According to PET-OMAD-S (machine-learned potential), Y3ScO6 (R3) (+0.8% uniaxial strain along [0001]) has a volume of 14 Å³ per atom. According to GGA-PBEsol, tetragonal LiNbIrAl (P-42m) (+1.6% equibiaxial strain in (100), other strain components zero) has a density of states within about 0.4 eV of the Fermi level of 0.259 states/eV per atom, an energy relative to the unstrained cell of 8.383 meV/atom and a mean in-plane stress, positive in tension of 5.569 GPa. According to AM05, tetragonal Fe7Sn (I4/mmm) has a density of states within about 0.2 eV of the Fermi level of 0.913 states/eV per atom, a spin polarisation near the Fermi level of -3.25 % and a largest spin moment on one atom of 2.444 μB. According to r2SCAN meta-GGA, CrTaNbN3 (P3m1) has a net magnetic moment of 0.4 μB per atom.